Simulation summary

At the r2SCAN+rVV10 level, tetragonal ordered Sn0.75Ge0.25 (P-4m2) shows a calculated density of 5.63 g cm⁻³, a decomposition energy ΔEd (compound minus competing phases) of 39 meV per atom, a cohesive energy per atom of 3.58 eV per atom and a Fermi-level density of states of 0.04 per eV per atom. At the r2SCAN+D4 level, trigonal Sb3TeS2 (P-3m1) shows a calculated density of 5.52 g cm⁻³, a decomposition energy ΔEd (compound minus competing phases) of 49 meV per atom and a Fermi-level density of states of 0.03 per eV per atom. According to r2SCAN+rVV10, orthorhombic AuSi (Cmcm) has a calculated density of 9.04 g cm⁻³, a decomposition energy ΔEd (compound minus competing phases) of 41 meV per atom, a cohesive energy per atom of 4.27 eV per atom and a Fermi-level density of states of 0.05 per eV per atom. According to r2SCAN, hexagonal MgNb2B6 (P6/mmm) has a calculated density of 5.41 g cm⁻³, a decomposition energy ΔEd (compound minus competing phases) of 32 meV per atom, a cohesive energy per atom of 6.34 eV per atom and a Fermi-level density of states of 0.29 per eV per atom. At the r2SCAN level, monoclinic Gd3Ta12SbO36 (Cm) shows a calculated density of 8.38 g cm⁻³, a decomposition energy ΔEd (compound minus competing phases) of 15 meV per atom and a cohesive energy per atom of 7.24 eV per atom. At the r2SCAN level, AgAl7W12O48 (P1) (no spin) shows a calculated density of 5.23 g cm⁻³ and a cohesive energy per atom of 6.27 eV per atom. According to r2SCAN, TbFeSi (P4/nmm) has a calculated density of 7.38 g cm⁻³, a decomposition energy ΔEd (compound minus competing phases) of 53 meV per atom and a Fermi-level density of states of 0.79 per eV per atom. According to r2SCAN+rVV10, HgGeTe (Pnma) has a calculated density of 7.35 g cm⁻³, a decomposition energy ΔEd (compound minus competing phases) of 66 meV per atom, a cohesive energy per atom of 2.48 eV per atom and a Fermi-level density of states of 0.01 per eV per atom. At the r2SCAN level, cubic TiWTc2 (Fm-3m) shows a calculated density of 11.91 g cm⁻³, a decomposition energy ΔEd (compound minus competing phases) of -130 meV per atom, a cohesive energy per atom of 6.75 eV per atom and a Fermi-level density of states of 0.26 per eV per atom. At the r2SCAN level, TlAsSe2 (P21/c) shows a calculated density of 6.25 g cm⁻³, a decomposition energy ΔEd (compound minus competing phases) of 8 meV per atom and a cohesive energy per atom of 2.79 eV per atom. At the r2SCAN+rVV10 level, tetragonal Hg3BeTe4 (I-42m) shows a calculated density of 7.50 g cm⁻³, a decomposition energy ΔEd (compound minus competing phases) of 14 meV per atom and a cohesive energy per atom of 2.24 eV per atom. At the r2SCAN+rVV10 level, monoclinic CaBi2 (C2/m) shows a calculated density of 7.94 g cm⁻³, a decomposition energy ΔEd (compound minus competing phases) of 143 meV per atom, a cohesive energy per atom of 2.93 eV per atom and a Fermi-level density of states of 0.35 per eV per atom. At the r2SCAN+rVV10 level, Cd4Te2SeS (I-4) shows a calculated density of 5.55 g cm⁻³, a decomposition energy ΔEd (compound minus competing phases) of 14 meV per atom and a cohesive energy per atom of 2.62 eV per atom. At the HSE06 level, rhombohedral La7Y24SnO48 (R-3) shows a calculated density of 5.33 g cm⁻³ and a decomposition energy ΔEd (compound minus competing phases) of 48 meV per atom. At the LDA level, triclinic Zr48CrSi15 (P1) shows a calculated density of 6.46 g cm⁻³, a decomposition energy ΔEd (compound minus competing phases) of 37 meV per atom and a Fermi-level density of states of 0.99 per eV per atom. According to r2SCAN, Cu2GeTeS2 (Cc) has a calculated density of 5.18 g cm⁻³, a decomposition energy ΔEd (compound minus competing phases) of 64 meV per atom and a cohesive energy per atom of 3.57 eV per atom. According to r2SCAN+rVV10, tetragonal Ti5SiSb2 (I4/mcm) has a calculated density of 6.20 g cm⁻³, a decomposition energy ΔEd (compound minus competing phases) of -43 meV per atom, a cohesive energy per atom of 5.10 eV per atom and a Fermi-level density of states of 0.79 per eV per atom. At the r2SCAN level, rhombohedral Gd3Y5O12 (R-3) shows a calculated density of 6.04 g cm⁻³, a decomposition energy ΔEd (compound minus competing phases) of 1 meV per atom and a cohesive energy per atom of 7.15 eV per atom. In the lab, P2Te4O13 (P21/c) shows a density of 4.9 g/cm³ (measured density). According to r2SCAN+rVV10, monoclinic P2Te4O13 (P21/c) has a calculated density of 4.99 g cm⁻³, a decomposition energy ΔEd (compound minus competing phases) of -7 meV per atom and a cohesive energy per atom of 4.45 eV per atom. At the r2SCAN level, rhombohedral Fe4AlSi3 (R3) shows a calculated density of 6.11 g cm⁻³, a decomposition energy ΔEd (compound minus competing phases) of 39 meV per atom, a cohesive energy per atom of 4.79 eV per atom and a Fermi-level density of states of 0.58 per eV per atom. According to r2SCAN, orthorhombic ZrCuGe (Pnma) has a calculated density of 7.81 g cm⁻³, a decomposition energy ΔEd (compound minus competing phases) of 5 meV per atom, a cohesive energy per atom of 5.13 eV per atom and a Fermi-level density of states of 0.40 per eV per atom. At the r2SCAN level, hexagonal Hf2NbMn3 (P63/mmc) shows a calculated density of 10.13 g cm⁻³, a decomposition energy ΔEd (compound minus competing phases) of 27 meV per atom, a cohesive energy per atom of 4.94 eV per atom and a Fermi-level density of states of 0.80 per eV per atom. At the r2SCAN+rVV10 level, BaEuN2 (C2/m) shows a calculated density of 6.15 g cm⁻³, a decomposition energy ΔEd (compound minus competing phases) of 64 meV per atom, a cohesive energy per atom of 4.44 eV per atom and a Fermi-level density of states of 0.74 per eV per atom. According to r2SCAN, Heusler Ru2TiSn (Fm-3m) has a calculated density of 10.02 g cm⁻³, a decomposition energy ΔEd (compound minus competing phases) of -137 meV per atom and a cohesive energy per atom of 5.78 eV per atom.